DFT results

rev-vdW-DF2 gives H$_{2}$O on PF$_{3}$-precovered Mo(110) (3.6 PF$_{3}$/nm²) (surface cell area 1.12 nm²) a net Bader charge of the adsorbate of 0.06 e, a ΔΦ (after minus before adsorption) of -0.08 eV and a maximum harmonic vibrational wavenumber of the adsorbate of 3484 cm-1.
rev-vdW-DF2 gives EtCp adsorbed on Al-terminated Ni2Al3(10-11) a net Bader charge of the adsorbate of -1.93 e, a ΔΦ upon adsorption (1 adsorbate per 1.21 nm²) of -0.18 eV and a maximum harmonic vibrational wavenumber of the adsorbate of 3083 cm-1.
rev-vdW-DF2 predicts that Ti(N(CH3)2)3Cp adsorbed on Si-terminated C54-TiSi2(111) precovered with 3.3 N(CH3)2 per nm² (surface cell area 1.82 nm²) has a net Bader charge of the adsorbate of -0.03 e, a ΔΦ (after minus before adsorption) of -0.03 eV and a maximum harmonic vibrational wavenumber of the adsorbate of 3149 cm-1.
r²SCAN+rVV10 gives N2H4 adsorbed on bare GaN(10-10) (coverage 1.01 per nm², intact) a net Bader charge of the adsorbate of 0.12 e and an adsorption-induced vacuum level shift of -1.41 eV.
rev-vdW-DF2 gives N adatom on Rh(111) precovered with 3.0 PF$_{3}$ per nm² (surface cell area 1.01 nm²) a net Bader charge of the adsorbate of -0.67 e, a ΔΦ (after minus before adsorption) of 0.02 eV and a maximum harmonic vibrational wavenumber of the adsorbate of 524 cm-1.
rev-vdW-DF2 gives TiCl* on Si/Ti-terminated Ti$_{5}$Si$_{3}$(0001) a net Bader charge of the adsorbate of 0.38 e, a ΔΦ upon adsorption (1 adsorbate per 1.44 nm²) of -0.08 eV and a maximum harmonic vibrational wavenumber of the adsorbate of 307 cm-1.
rev-vdW-DF2 predicts that atomic I adsorbed on Ir(111) precovered with 1.9 hfac per nm² (1.61 nm² cell, hfac: hexafluoroacetylacetonate) has a net Bader charge of the adsorbate of 0.14 e, a ΔΦ (after minus before adsorption) of -0.32 eV and a maximum harmonic vibrational wavenumber of the adsorbate of 131 cm-1.
rev-vdW-DF2 gives the SiH$_{2}$Cl$_{2}$/CoSi(100) adsorption system (Co/Si-terminated, 4.3 PF$_{3}$/nm² preadsorbed) (surface cell area 1.17 nm²) a net Bader charge of the adsorbate of -0.02 e, a ΔΦ (after minus before adsorption) of 0.16 eV and a maximum harmonic vibrational wavenumber of the adsorbate of 2181 cm-1.
r²SCAN+rVV10 predicts that HBr on graphite(0001) (adsorbed without dissociation, 0.77/nm²) has a net Bader charge of the adsorbate of -0.02 e and a change in surface work function due to the adsorbate of 0.28 eV.
rev-vdW-DF2 predicts that Cp adsorbed on Si-terminated Mo5Si3(110) has a net Bader charge of the adsorbate of -1.37 e, a ΔΦ upon adsorption (1 adsorbate per 1.01 nm²) of -0.36 eV and a maximum harmonic vibrational wavenumber of the adsorbate of 3116 cm-1.
rev-vdW-DF2 gives HCl on the Si-terminated (110) surface of Mo$_{3}$Si precovered with 11.8 O/nm² (surface cell area 1.35 nm²) (remark: the surface itself rearranges; an adsorbed state may be short-lived; the layer has a lower arrangement that the search missed) a net Bader charge of the adsorbate of 0.06 e, a ΔΦ (after minus before adsorption) of -0.05 eV and a maximum harmonic vibrational wavenumber of the adsorbate of 2127 cm-1.
rev-vdW-DF2 gives CH3C(CH2)NH adsorbed on Hf/N-terminated HfN(100) a net Bader charge of the adsorbate of -0.70 e, a ΔΦ upon adsorption (1 adsorbate per 1.03 nm²) of -0.08 eV and a maximum harmonic vibrational wavenumber of the adsorbate of 3350 cm-1.
r²SCAN+rVV10 predicts that Zr(NMe2)4 adsorbed on bare Cu2O(111) (adsorbed without dissociation, 0.81/nm²) has a net Bader charge of the adsorbate of 0.22 e and an adsorption-induced vacuum level shift of -1.11 eV.
rev-vdW-DF2 predicts that atomic Cl adsorbed on Si-terminated CoSi2(111) precovered with 3.4 acac per nm² (1.49 nm² cell, acac: acetylacetonate) (remark: the surface itself rearranges; the layer has a lower arrangement that the search missed) has a net Bader charge of the adsorbate of -0.76 e, a ΔΦ (after minus before adsorption) of -0.12 eV and a maximum harmonic vibrational wavenumber of the adsorbate of 238 cm-1.
rev-vdW-DF2 predicts that SiHCl3 adsorbed on Ni/Si-terminated NiSi(111) precovered with 6.9 Cl per nm² (1.16 nm² cell) has a net Bader charge of the adsorbate of 0.00 e, a ΔΦ (after minus before adsorption) of 0.18 eV and a maximum harmonic vibrational wavenumber of the adsorbate of 2203 cm-1.
rev-vdW-DF2 predicts that SiH3N(CH3)2 adsorbed on Si-terminated NiSi2(111) precovered with 7.8 CO per nm² (1.15 nm² cell) (remark: the surface itself rearranges; an adsorbed state may be short-lived; the layer has a lower arrangement that the search missed; the layer is metastable) has a net Bader charge of the adsorbate of 0.18 e, a ΔΦ (after minus before adsorption) of -0.38 eV and a maximum harmonic vibrational wavenumber of the adsorbate of 3035 cm-1.
rev-vdW-DF2 gives I atom on Ni-terminated δ-Ni$_{2}$Si(100) with axes b < a < c and a precoverage of 15.3 Si atoms nm⁻² (surface cell area 1.05 nm²) a net Bader charge of the adsorbate of -0.43 e, a ΔΦ (after minus before adsorption) of 0.22 eV and a maximum harmonic vibrational wavenumber of the adsorbate of 120 cm-1.
rev-vdW-DF2 gives Si$_{2}$Cl$_{6}$ adsorbed on silicon-terminated IrSi(011) (lattice axes b < a < c) with a precoverage of 7.6 Cl per nm² (surface cell area 1.57 nm²) a net Bader charge of the adsorbate of 0.01 e, a ΔΦ (after minus before adsorption) of -0.03 eV and a maximum harmonic vibrational wavenumber of the adsorbate of 595 cm-1.
r²SCAN+rVV10 predicts that MeOH adsorbed on Ge(111), with one H on each top Ge atom (adsorbed without dissociation, 0.80/nm²) has a net Bader charge of the adsorbate of -0.02 e and an adsorption-induced vacuum level shift of -0.06 eV.
rev-vdW-DF2 predicts that SiF4 adsorbed on Ru/Si-terminated CsCl-type RuSi(110) precovered with 3.1 Cl per nm² (0.97 nm² cell) has a net Bader charge of the adsorbate of -0.06 e, a ΔΦ (after minus before adsorption) of -0.02 eV and a maximum harmonic vibrational wavenumber of the adsorbate of 981 cm-1.
rev-vdW-DF2 predicts that SiHI$_{2}$ adsorbed on the Si-terminated (10$\bar{1}$2) face of NbSi$_{2}$ after preadsorption of 3.9 N(CH$_{3}$)$_{2}$ species per nm² (surface cell area 1.53 nm²) (remark: the surface itself rearranges; a bond is so stretched that an adsorbate may be little more than its pieces; the layer rearranges into a higher form than its reference, and a lower one may exist; an adsorbed state may be short-lived) has a net Bader charge of the adsorbate of -0.94 e, a ΔΦ (after minus before adsorption) of 0.39 eV and a maximum harmonic vibrational wavenumber of the adsorbate of 1068 cm-1.
r²SCAN+rVV10 gives Ta(NtBu)(NEt2)3 adsorbed on hydroxylated wurtzite ZnO(0001), with 5.6 bridging OH per nm² (adsorbed without dissociation, 0.69/nm²) (remark: partly dissociated, with a bond stretched by over 18%; the slab has an unscreened polarization field; a bond of the surface opens) a net Bader charge of the adsorbate of 0.03 e and an adsorption-induced vacuum level shift of 0.97 eV.
rev-vdW-DF2 gives SiH$_{3}$ adsorbed on the Si-terminated (10$\bar{1}$2) face of TaSi$_{2}$ after preadsorption of 7.9 CH$_{3}$O species per nm² (surface cell area 1.53 nm²) (remark: the surface itself rearranges; the layer rearranges into a lower form than its reference; the layer has a lower arrangement that the search missed; the search may have missed a lower arrangement of the layer; may include a further rebuilding of the surface) a net Bader charge of the adsorbate of -0.22 e, a ΔΦ (after minus before adsorption) of 0.23 eV and a maximum harmonic vibrational wavenumber of the adsorbate of 2130 cm-1.
rev-vdW-DF2 gives RuF5 adsorbed on Ru(0001) precovered with 15.7 Zn per nm² (1.02 nm² cell) (remark: an adsorbed state may be short-lived; it may split as it lands) a net Bader charge of the adsorbate of -1.84 e, a ΔΦ (after minus before adsorption) of 1.13 eV and a maximum harmonic vibrational wavenumber of the adsorbate of 617 cm-1.